Within MEAM (force field), a (110)-oriented surface of CuNi5 [#123] (6.9-Å-thick slab) is found to have a specific surface energy of 1.81 J m⁻².

A (110)-oriented surface of Sr2SiO4 [#11] (7.7-Å-thick slab) was studied in HISS, where its theoretical Eg equals 4.48 eV.

RuMo2Ti2 [#139] was studied in PBEsol, where its density of states N(E) averaged over approximately EF ± 0.2 eV equals 0.481 states/eV per atom, its isotropic shear modulus μ (Hill approximation) equals 110.7 GPa, its E_Hill equals 284.7 GPa, its C11 equals 429.9 GPa, its C12 equals 113.7 GPa and its C13 equals 128.3 GPa.

Within r2SCAN+SOC, In3Au3Pd2 [#157] is found to have a density of states N(E) averaged over approximately EF ± 0.4 eV of 0.235 states/eV per atom.

Within PBEsol, silver-site copper in HgAg2O4 [#88] (1 in every 8 substituted) is found to have a theoretical maximum bandgap in the neighbourhood of the Fermi energy of 0.668 eV and a theoretical highest occupied to lowest unoccupied eigenvalue gap of 0.668 eV.

Within rMS-RPBEl, Co9GdSi2 [#141] (remark: doubtful: it includes the strain energy of another functional's geometry) is found to have an E_form of -0.26 eV/atom.

Sn4Pt3RhCa2 [#115] was studied in rev-vdW-DF2, where its density of states N(E) averaged over approximately EF ± 0.4 eV equals 0.471 states/eV per atom.

Within DD-RSH-CAM, Br substituting for I in NaH2I [P21/m] (1 in 8) is found to have a theoretical maximum bandgap in the neighbourhood of the Fermi energy of 7.231 eV and a theoretical highest occupied to lowest unoccupied eigenvalue gap of 7.231 eV.

A (001)-oriented surface of Pt2Co5 [#12] (11.4-Å-thick slab) was studied in HSE06, where its magnetization M equals 1.58 μB/atom.

Within rigid-ion Morse (force field), CaZrSiGeO7 [P1] is found to have an isotropic shear modulus μ (Hill approximation) of 66.08 GPa, an E_Hill of 173.6 GPa, a maximum zone-centre vibrational frequency of the computational cell of 971.1 1/cm, a ν_VRH of 0.314, a longitudinal sound velocity vl (polycrystalline) of 7.845 km/s and a transverse sound velocity vt of the polycrystalline aggregate of 4.087 km/s.

Ruthenium-site gold in RuYP [#189] (1 in every 9 substituted) was studied in HSE06, where its ΔE_sub equals 0.92 eV.

A (001)-oriented surface of FeCa3N3 [#63] (7.4-Å-thick slab) was studied in HSE06, where its largest atomic spin magnetic moment equals 2.484 μ_B.

The (010) surface of CsVCl6 [C2/m] (17.2 Å film) was studied in PBEsol, where its VBM depth below vacuum equals 7.04 eV.

Within OFR2, neutral antisite molybdenum on the vanadium sublattice (next to 4 Mo and 4 V) in Mo4V5 [#139] (27-atom supercell) is found to have a density of states N(E) averaged over approximately EF ± 0.4 eV of 0.894 states/eV per atom.

A neutral vacant platinum site (next to 8 Pt and 4 Rh) in Pt5Rh3 [#5] (32-atom supercell) was studied in TM, where its density of states N(E) averaged over approximately EF ± 0.4 eV equals 1.554 states/eV per atom.

Within HSE06, a neutral vacant tin site in SnK2Se3 [#2] (36-atom supercell) is found to have a theoretical maximum bandgap in the neighbourhood of the Fermi energy of 2.172 eV and a theoretical highest occupied to lowest unoccupied eigenvalue gap of 2.172 eV.